compound  space group  system  theory  remark  surface energy [J/m2]
(100)-oriented tetragonal Pd2 Si1 surface  P4/nmm, No. 129  d_slab = 7.4 Å  r2SCAN meta-GGA  -  1.36
(11-20)-oriented trigonal Al3 As2 In1 Sb2 surface  P3m1, No. 156  d_slab = 10.6 Å  optB88-vdW  doubtful: it includes the strain energy of another functional's geometry  0.48
(101)-oriented tetragonal Cu1 Sn4 surface  P4/nbm, No. 125  d_slab = 4.3 Å  r2SCAN meta-GGA  -  0.39
(010)-oriented monoclinic Ga2 In2 La3 surface  C2/m, No. 12  d_slab = 6.2 Å  HSE12  doubtful: it includes the strain energy of another functional's geometry  0.98
(010)-oriented orthorhombic Mo6 Nb1 V2 W3 surface  Cmmm, No. 65  d_slab = 9.4 Å  DFT (PBEsol)  -  3.82
Zr4IrPt  P4/mcc  (101) surface, 6.3 Å film  SG4  doubtful: it includes the strain energy of another functional's geometry  2.03
(001)-oriented monoclinic O4 Ti1 V1 surface  C2/m, No. 12  d_slab = 6.2 Å  PET-OMat-S (machine-learned potential)  -  0.63
(100)-oriented tetragonal Ir1 Pt1 Si2 Y1 surface  P4/nmm, No. 129  d_slab = 4.1 Å  optB88-vdW  doubtful: it includes the strain energy of another functional's geometry  1.80